Simulation summary

Mn_Co at the Si-terminated CoSi2(111)/Si-terminated 3C-SiC(111) coincidence interface, lowest-energy site, one solute atom per 1.10 nm², 9:13 surface unit cell match, twist angle 13.9°, SiC strain 1.5% and 1.5% by DFT (r2SCAN) (remark: an idealized interface, with no sites tried inside the SiC) → d_min(Mn-Si) at the Mn solute 2.37 Å, d_min(Mn-Co) at the Mn solute 3.18 Å, Bader charge of the Mn solute 0.21 e, Hirshfeld-projected local moment on the Mn impurity atom 2.47 μB, Voronoi volume of the Mn solute 13.9 Å^3